DFT results

monoclinic Al$_2$Ge$_2$O$_7$ (No. 15), start: r²SCAN; G₀W₀@r2SCAN; minimum over k of E$_c$(k) − E$_v$(k) in r2SCAN-based G0W0 7.01 eV; energy difference between the lowest direct and fundamental quasiparticle gaps (G₀W₀, r²SCAN starting point) 0.00 eV
Ti4VGa3 (I4/mmm), (314) surface; DFT-r2SCAN; WF 3.84 eV
pyrochlore Nd$_2$Ir$_2$O$_7$(110) surface; DFT-r2SCAN; specific surface energy 1.50 J m⁻²
HfSn7O16 (Immm), (110) surface; DFT-r2SCAN; specific surface energy 1.47 J m⁻²
tetragonal KCdP (No. 129), elements: metals; DFT-r2SCAN; formation energy E$_f$ of the most favorable swap defect between two different elements 2.87 eV
Ca7MgNb8F48 (P-1); DFT-r2SCAN; formation energy from the elements -3.60 eV/atom
trigonal SrBi$_2$O$_6$(2-1-11) surface (No. 162); DFT-r2SCAN; specific surface energy 0.81 J m⁻²
rhombohedral Sc$_2$CuAl$_3$ (No. 166); DFT-r2SCAN; rigidity modulus 72 GPa; elastic modulus (E) 175 GPa
monoclinic La$_3$FeBr$_3$ (No. 11); r2SCAN+rVV10; rigidity modulus 16 GPa; elastic modulus (E) 40 GPa
KLiTe2 (I-4m2); DFT-HSE06; calculated VBM–CBM gap 1.12 eV
orthorhombic Li$_2$HfSe$_2$S (No. 71); G0W0 with spin-orbit coupling; calculated VBM–CBM gap 1.88 eV
orthorhombic V$_6$SiC$_4$ (No. 63); DFT-r2SCAN; formation energy from the elements -0.62 eV/atom
orthorhombic ZrFeAl (No. 38); DFT-r2SCAN; formation energy from the elements -0.40 eV/atom
trigonal YHf$_2$N$_3$ (No. 164); DFT-r2SCAN; surface energy of the easiest face's energetically favored termination at the upper limit of the N chemical potential 1.54 J m⁻²; work function Φ for the most stable facet and termination at the N-rich limit 1.77 eV
cubic Cu$_3$IO$_4$(110) surface (No. 225); RPBE; E$_{ads}$(O) from RPBE 2.01 eV; RPBE E$_{ad}$(OH) 0.83 eV; RPBE ΔΔE_ads (O − OH) 1.18 eV
tetragonal Zr$_2$TaSi$_2$(201) surface (No. 127); DFT-r2SCAN; specific surface energy 2.23 J m⁻²